Computed values

Q: What does HSE give for P on O's site in alpha-quartz SiO2 (P3221) (charge 0, spin 1/2, about C1 symmetry, nucleus: O with 2 Si at 1.61 Å, 3.13 Å from the atom with the most spin)?
A: The ¹⁷O A_iso is -4.08 MHz, the anisotropic part b of the ¹⁷O hyperfine interaction (A∥ = a_iso + 2b) is -3.56 MHz, the ¹⁷O quadrupole coupling constant is -5.14 MHz, the η_EFG is 0.26, the spin-up minus spin-down electron count in the atom's Voronoi cell is 0.023 electrons and the PAW-sphere s spin population of the atom is 0.001 electrons.

Q: What does DD-PBE0 on HSE06 geometries give for interstitial H next to interstitial N in monoclinic HfO2 (P21/c) (charge -1, spin 1/2, about C1 symmetry, nucleus: O with 4 Hf at 2.10 to 2.28 Å and 1 H at 2.20 Å, 2.58 Å from the atom with the most spin) (remark: this charge is never the stable one)?
A: The ¹⁷O A_iso is -9.74 MHz, the anisotropic part b of the ¹⁷O hyperfine interaction (A∥ = a_iso + 2b) is -2.84 MHz, the ¹⁷O quadrupole coupling constant is -1.05 MHz and the spin-up minus spin-down electron count in the atom's Voronoi cell is 0.017 electrons.

Task: estimate the HSE result for La on the Al site in α-aluminum(III) oxide (charge +2, spin 1, about C1 symmetry, nucleus: O with 4 Al at 1.86 to 1.99 Å, 2.57 Å from the atom with the most spin).
Answer: ¹⁷O A_iso -2.35 MHz, anisotropic part b of the ¹⁷O hyperfine interaction (A∥ = a_iso + 2b) -3.10 MHz, ¹⁷O quadrupole coupling constant 2.04 MHz, η_EFG 0.58, spin-up minus spin-down electron count in the atom's Voronoi cell 0.033 electrons and PAW-sphere s spin population of the atom 0.001 electrons